MgCd2InPd6Si2 (R3m) was studied in optB88-vdW, where its density of states within about 0.4 eV of the Fermi energy equals 0.381 states/eV per atom.

BaPt5 (P6/mmm) was studied in AM05, where its density of states within about 0.4 eV of the Fermi energy equals 0.719 states/eV per atom.

La2NiRhGe6 (Amm2) was studied in LAK, where its density of states within about 0.4 eV of the Fermi energy equals 0.302 states/eV per atom.

BaSr3Ga4Si4 (P-6m2) was studied in r2SCAN+rVV10, where its density of states within about 0.4 eV of the Fermi energy equals 0.357 states/eV per atom.

Within BEEF-vdW, Ni4Ag (C2/m) is found to have a density of states within about 0.4 eV of the Fermi energy of 1.394 states/eV per atom, a spin polarisation of the electronic states near the Fermi level of -68.57 % and a largest on-site spin moment of 0.684 μB.

In5P2N2Sb (Cm) was studied in BLYP, where its density of states within about 0.4 eV of the Fermi energy equals 0.117 states/eV per atom.

SnZr3STe7 (P3m1) (-3.6% isotropic strain within the (0001) plane) was studied in r2SCAN+rVV10, where its density of states within about 0.4 eV of the Fermi energy equals 0.329 states/eV per atom, its energy relative to the unstrained structure equals 26.16 meV per atom and its average in-plane stress (tensile positive) equals -3.746 GPa.

ZrNbRuN3 (P6322) was studied in HISS, where its density of states within about 0.4 eV of the Fermi energy equals 0.452 states/eV per atom.

W3SnS6Se2 (P3m1) was studied in DFT-LDA, where its density of states within about 0.4 eV of the Fermi energy equals 0.092 states/eV per atom.

WHf3Se8 (P-6m2) was studied in rVV10, where its density of states within about 0.4 eV of the Fermi energy equals 0.257 states/eV per atom, its GH equals 18.18 GPa, its VRH Young's modulus equals 47.42 GPa, its C11 equals 123.8 GPa, its C12 equals 46.48 GPa and its C13 equals 11.01 GPa.

Within r²SCAN, GdLuCo2Si2 (Imma) is found to have a density of states within about 0.4 eV of the Fermi energy of 0.581 states/eV per atom, a spin polarisation of the electronic states near the Fermi level of 9.84 %, a GH of 72.14 GPa, a VRH Young's modulus of 175.0 GPa, a highest Γ-point phonon frequency of the simulation cell of 380.1 1/cm and a largest on-site spin moment of 7.249 μB.

AlInGa4P2Sb4 (Cm) was studied in optB88-vdW, where its density of states within about 0.4 eV of the Fermi energy equals 0.082 states/eV per atom.

Mg3ZnZr4Bi4 (I4mm) was studied in optB86b-vdW, where its density of states within about 0.4 eV of the Fermi energy equals 0.460 states/eV per atom.

Within HSE, Lu2CuO4 (Cmce) is found to have a density of states within about 0.4 eV of the Fermi energy of 0.112 states/eV per atom.

LaYSe2 (P4/mmm) was studied in DFT-LDA, where its density of states within about 0.4 eV of the Fermi energy equals 0.505 states/eV per atom and its energy of mixing ΔE_mix (reference states: LaSe and YSe, both in space group Fm-3m) equals 42.82 meV per atom.

Ni5Sn (Cmmm) was studied in PBEsol+SOC, where its density of states within about 0.4 eV of the Fermi energy equals 1.462 states/eV per atom.